DFT results

Crystal	Space group	Case	Method	Remark	Result
BeAg2SnS4	I-42m	-	r2SCAN0	-	calculated largest energy gap near the Fermi level 2.535 eV; calculated occupied-unoccupied gap 2.535 eV
MgPtCu4	F-43m	silver atom occupying a magnesium lattice site, sublattice concentration 1/4	HSE	-	energy of substitution 1.21 eV
Co9AgCu2	C2/m	gold atom occupying a copper lattice site, sublattice concentration 1/8	r2SCAN+rVV10	doubtful: it includes the strain energy of another functional's geometry	energy of substitution 0.31 eV
BaPtGa3	C2/c	-	r²SCAN	-	DOS near E_F (about ±0.4 eV) 0.413 states/eV per atom